{"formula": "Mg2HgTe3", "sg": "Imm2, No. 44", "xc": "HSEsol", "formation enthalpy [eV/atom]": -0.76}
{"formula": "Ce2ZnAs4", "sg": "Cmm2", "xc": "r2SCAN+rVV10", "formation enthalpy [eV/atom]": -1.06}